methylated amorphous SiO2 (a model of SiOCH), with 2.8 Si-CH3 and 1.4 OH per nm², reaction [C4H9O3P]H* + Ru(EtCp)(dmpd) → [C4H9O3P]Ru(EtCp)* + Hdmpd (Ru(EtCp)(dmpd) = (2,4-dimethylpentadienyl)(ethylcyclopentadienyl)ruthenium) at a full inhibitor layer of butylphosphonic acid (bound by BuPO3H2 + OH* → PC4H10O3* + H2O; 0.7 per nm²), 1.45 nm² cell, gas at 10 Pa by transition-state theory on HSE06-D3(BJ)//r²SCAN+rVV10 (remark: not checked against measurements; from a constrained structure, not a true saddle; one patch of a glass that a learned potential made; the slab may have a lower form; the top may be a constrained point on the way into the layer; with estimated vibrations) → activation energy of the reaction from the adsorbed state, from the local Arrhenius slope at 250 °C 1.77 eV, log10 of the forward rate constant from the adsorbed state (s⁻¹) at 250 °C -3.4, log10(k_−1/s⁻¹) for the reverse step at 250 °C 3.9, log10 of the reaction probability at 250 °C -14.0
a-HfO₂ with a surface OH coverage of 6.7 per nm², reaction O-H* + Hf(MeCp)2Me(OMe) → O-Hf(MeCp)2Me* + MeOH (Hf(MeCp)2Me(OMe) = methoxo(methyl)bis(methylcyclopentadienyl)hafnium) at a full inhibitor layer of bis(dimethylamino)dimethylsilane (bound by SiMe2(NMe2)2 + H* → SiC4H12N* + C2H7N; 1.7 per nm²), less one molecule per cell,, cell footprint 1.19 nm², gas pressure set to 10 Pa by transition-state theory on HSE06-D3(BJ)//r²SCAN+rVV10 (remark: not checked against measurements; one patch of a glass that a learned potential made; with estimated vibrations) → activation energy of the reaction from the adsorbed state, from the local Arrhenius slope at 250 °C 1.07 eV, log10 of the forward rate constant from the adsorbed state (s⁻¹) at 250 °C -0.5, log10 of the reaction probability at 250 °C -4.3
amorphous Si3N4 with 4.3 NH2 and 4.3 NH per nm², carrying the product of Mo(CO)6 → Mo(CO)5* + CO, reaction Mo(CO)5* + H2 → Mo(CO)5(H2) (which leaves the surface), cell footprint 1.16 nm², gas pressure set to 10 Pa by transition-state theory on optB88-vdW//r²SCAN+rVV10 (remark: not checked against measurements; its edge-sharing tetrahedra may be unusually reactive; one patch of a glass that a learned potential made; the slab has a lower form) → activation energy of the reaction from the adsorbed state, from the local Arrhenius slope at 250 °C 1.03 eV, log10 of the forward rate constant from the adsorbed state (s⁻¹) at 250 °C 1.7, log10(k_−1/s⁻¹) for the reverse step at 250 °C 9.6, Ea,des of the gaseous product at 250 °C (Arrhenius) 0.65 eV, log10(k_des/s⁻¹) of the gaseous product at 250 °C 12.0, log10 of the reaction probability at 250 °C -10.7
hydroxylated monoclinic ZrO₂(1̄11) with 4.5 bridging OH nm⁻², reaction O-H* + HfCl4 → O-HfCl3* + HCl at a full inhibitor layer of butanethiol (bound by BuSH + OH* → C4H9S* + H2O; 3.0 per nm²), less one molecule per cell,, cell footprint 1.33 nm², gas pressure set to 10 Pa by transition-state theory on optB88-vdW//r²SCAN+rVV10 (remark: not checked against measurements; from a constrained structure, not a true saddle; the products lie above the transition state; with estimated vibrations) → activation energy of the reaction from the adsorbed state, from the local Arrhenius slope at 250 °C 0.78 eV, log10 of the forward rate constant from the adsorbed state (s⁻¹) at 250 °C 5.6, log10 of the reaction probability at 250 °C 0.0
a-TiO₂ with a surface OH coverage of 4.1 per nm², reaction O-H* + Ru(EtCp)(dmpd) → O-Ru(EtCp)* + Hdmpd (Ru(EtCp)(dmpd) = (2,4-dimethylpentadienyl)(ethylcyclopentadienyl)ruthenium), cell footprint 1.46 nm², gas pressure set to 10 Pa by transition-state theory on r²SCAN+rVV10 (remark: this method missed its lab check on sticking probabilities; a lower path may exist; one patch of a glass that a learned potential made) → activation energy of the reaction from the adsorbed state, from the local Arrhenius slope at 250 °C 0.80 eV, log10(ν / s⁻¹) of the reaction out of the adsorbed state at 250 °C 11.8, log10 of the forward rate constant from the adsorbed state (s⁻¹) at 250 °C 4.1, log10(k_−1/s⁻¹) for the reverse step at 250 °C 6.6, log₁₀ of the forward reaction rate per surface site (s⁻¹) at 250 °C, back reaction ignored 2.7
a-Al₂O₃ with a surface OH coverage of 7.2 per nm², reaction Ru(chd)(CO)3 → Ru(chd)(CO)2* + CO (Ru(chd)(CO)3 = tricarbonyl(1,3-cyclohexadiene)ruthenium), cell footprint 1.11 nm², gas pressure set to 10 Pa by transition-state theory on optB88-vdW//r²SCAN+rVV10 (remark: r2SCAN+rVV10 missed its lab check on sticking probabilities; one patch of a glass that a learned potential made; other bonds change too; the slab has a lower form) → activation energy of the reaction from the adsorbed state, from the local Arrhenius slope at 250 °C 1.44 eV, log10 of the forward rate constant from the adsorbed state (s⁻¹) at 250 °C -0.4, log10(k_−1/s⁻¹) for the reverse step at 250 °C 7.4, log10 of the reaction probability at 250 °C -9.4
a-Ta₂O₅ with a surface OH coverage of 4.7 per nm², reaction [C4H9O3P]H* + Ru(EtCp)2 → [C4H9O3P]Ru(EtCp)* + EtCpH (Ru(EtCp)2 = bis(ethylcyclopentadienyl)ruthenium) at a full inhibitor layer of butylphosphonic acid (bound by BuPO3H2 + OH* → PC4H10O3* + H2O; 4.7 per nm²), less one molecule per cell,, cell footprint 1.27 nm², gas pressure set to 10 Pa by transition-state theory on r²SCAN+rVV10 (remark: not checked against measurements; from a constrained structure, not a true saddle; one patch of a glass that a learned potential made; the reference layer relaxed to a lower form; the slab has a lower form; with estimated vibrations) → activation energy of the reaction from the adsorbed state, from the local Arrhenius slope at 250 °C 1.02 eV, log10(ν / s⁻¹) of the reaction out of the adsorbed state at 250 °C 12.0, log10 of the forward rate constant from the adsorbed state (s⁻¹) at 250 °C 2.2, log10(k_−1/s⁻¹) for the reverse step at 250 °C 12.9, log10 of the reaction probability at 250 °C -17.2
bare W(110) surface, reaction MoOCl4 → MoOCl3* + Cl* at a full inhibitor layer of trimethoxy(propyl)silane (bound by Si(nPr)(OMe)3 → SiC5H13O2* + CH2O* + ½ H2; 2.0 per nm²), cell footprint 1.48 nm², gas pressure set to 10 Pa by transition-state theory on rev-vdW-DF2//r²SCAN+rVV10 (remark: not checked against measurements; each molecule is taken to wait as the bound ion; the adsorbed precursor is ionized, so this holds only at about one per cell; the inhibitors move aside, over an unknown barrier; with estimated vibrations) → activation energy of the reaction from the adsorbed state, from the local Arrhenius slope at 400 °C 0.54 eV, log10 of the forward rate constant from the adsorbed state (s⁻¹) at 400 °C 7.8, log₁₀ of the forward reaction rate per surface site (s⁻¹) at 400 °C, back reaction ignored 4.1